[r²SCAN] rock salt AlN with Be on 4.17% of the cation sites and Sn on 4.17% of the cation sites, stress-free, one quasi-random Al44Be2Sn2N48 cell (remark: the same calculation in r2SCAN+rVV10 missed its lab check): energy relative to the wurtzite phase = 393.6 meV per formula unit
[r²SCAN] Sr/Zr co-substituted GaN in the layered hexagonal phase, kept flat, with cation-site fractions of 4.17% and 4.17%, respectively, fully relaxed, single Ga44Sr2Zr2N48 SQS (remark: not checked against measurements): energy relative to the wurtzite phase = 434.1 meV per formula unit
[LDA] B3-type GaN with cation-site occupancies of 16.7% Zn and 16.7% Ge, fully relaxed, single Ga32Zn8Ge8N48 SQS (remark: not checked against measurements): energy relative to the wurtzite phase = -14.7 meV per formula unit
[LDA] Ti/C co-doped AlN (8.33% Ti on metal sites, 8.33% C on anion sites) constrained to the flat-layered hexagonal geometry, fully relaxed, single Al44Ti4C4N44 SQS (remark: not checked against measurements): energy relative to the wurtzite phase = 126.2 meV per formula unit
[LDA] zinc blende Zn0.67Mg0.33O doped with Si on 2.08% of cation sites, charge-compensated by cation vacancies on 2.08% of cation sites, fully relaxed, single Zn30Mg16SiO48 SQS (remark: not checked against measurements): energy relative to the wurtzite phase = 24.0 meV per formula unit
[LDA] B3-type GaN with cation-site occupancies of 16.7% Ca and 16.7% Sn, fully relaxed, single Ga32Ca8Sn8N48 SQS (remark: not checked against measurements): energy relative to the wurtzite phase = 21.0 meV per formula unit
[PBEsol] Li/Nb co-substituted GaN in the layered hexagonal phase, kept flat, with cation-site fractions of 4.17% and 4.17%, respectively, fully relaxed, single Ga44Li2Nb2N48 SQS (remark: not checked against measurements): energy relative to the wurtzite phase = 362.5 meV per formula unit
[r2SCAN+rVV10] layered hexagonal phase of ZnS with a magnesium cation fraction of 33.3%, constrained to stay flat, fully relaxed, single Zn32Mg16S48 SQS (remark: not checked against measurements): energy relative to the wurtzite phase = 253.4 meV per formula unit
[r²SCAN] B3-type GaN with cation-site occupancies of 12.5% Ca and 12.5% Ge, fully relaxed, single Ga36Ca6Ge6N48 SQS (remark: not checked against measurements): energy relative to the wurtzite phase = 4.1 meV per formula unit
[r²SCAN] NaCl-type ZnO with sodium substituting for 4.17% of the cations and charge-balancing vacancies at 2.08% of the oxygen positions, fully relaxed, single Zn46Na2O47 SQS (remark: the same calculation in r2SCAN+rVV10 missed its lab check): energy relative to the wurtzite phase = 161.0 meV per formula unit
[r²SCAN] zb-BeO:Mg with Mg on 25% of cation sites, fully relaxed, single Be36Mg12O48 SQS (remark: not checked against measurements): energy relative to the wurtzite phase = 52.0 meV per formula unit
[PBEsol] layered hexagonal (held flat) AlN with Be on 4.17% of the cation sites and Zr on 4.17% of the cation sites, stress-free, one quasi-random Al44Be2Zr2N48 cell (remark: not checked against measurements): energy relative to the wurtzite phase = 166.8 meV per formula unit
[r²SCAN] rock salt AlN with Si on 8.33% of the cation sites and C on 8.33% of the anion sites, stress-free, one quasi-random Al44Si4C4N44 cell (remark: the same calculation in r2SCAN+rVV10 missed its lab check): energy relative to the wurtzite phase = 440.6 meV per formula unit
[r²SCAN] AlN in the NaCl (B1) structure containing 4.17% beryllium and 4.17% titanium on the metal sites, fully relaxed, single Al44Be2Ti2N48 SQS (remark: the same calculation in r2SCAN+rVV10 missed its lab check): energy relative to the wurtzite phase = 328.5 meV per formula unit
[r²SCAN] zb-ZnO:Ca with Ca on 41.7% of cation sites, fully relaxed, single Zn28Ca20O48 SQS (remark: not checked against measurements): energy relative to the wurtzite phase = 48.4 meV per formula unit
[r2SCAN+rVV10] zinc blende ZnO doped with La on 12.5% of cation sites, charge-compensated by cation vacancies on 6.25% of cation sites, fully relaxed, single Zn39La6O48 SQS (remark: not checked against measurements): energy relative to the wurtzite phase = 19.0 meV per formula unit